crystal	system	method	remark	result
H-covered Si(001)-2×1 with unrebonded SB steps	reaction Ge2H6(g) + H* → GeH3* + GeH4(g) (exchange with a surface group; the molecule's Ge atom gives one of its own H atoms to the leaving group, and takes the surface's) at a surface Si atom at a step's edge, 4.73 nm² cell	transition-state theory on r2SCAN+rVV10	not checked against measurements	log10(k/s⁻¹) from the adsorbed state at 800 °C 6.3
amorphous SiO₂ with 4.1×10¹⁴ OH/cm²	reaction O-H* + Si(OEt)4 → O-Si(OEt)3* + EtOH (first ligand exchange), 1.45 nm² supercell	transition-state theory on rev-vdW-DF2//r2SCAN+rVV10	r2SCAN+rVV10 missed its lab check on barriers; one patch of a glass that a learned potential made	log10(k/s⁻¹) from the adsorbed state at 100 °C -5.0; log10(k/s⁻¹) from the adsorbed state at 200 °C -1.3; log10(k/s⁻¹) from the adsorbed state at 300 °C 1.2; log10(k/s⁻¹) from the adsorbed state at 400 °C 2.9
dimerized Si₀.₅Ge₀.₅(100) with OH at the Si end and H at the Ge end of each dimer, on alternating sides of the row	etch step (*Ge)(*GeH)(*Si)Si(OH) + HF(g) + H2O(g) → (*GeH)(*Si)SiF(OH) + *GeH + H2O(g) (HF breaking the Si-Ge back bond, with H2O as the proton's relay), initial d(Si–O) = 1.66 Å, d(Si–Si) = 2.36 Å, d(Si–Ge) = 2.39 and 2.47 Å at the reacting Si, 2.39 Å bond cleaved, 1.22 nm² supercell	transition-state theory on HSE06-D3(BJ)//r2SCAN+rVV10	r2SCAN+rVV10 missed its lab check on barriers; one random arrangement of the alloy	log10(k/s⁻¹) for barrier crossing from the adsorbed state at 25 °C -21.1; log10(k/s⁻¹) for barrier crossing from the adsorbed state at 250 °C -6.6; log10(k/s⁻¹) for barrier crossing from the adsorbed state at 600 °C 1.1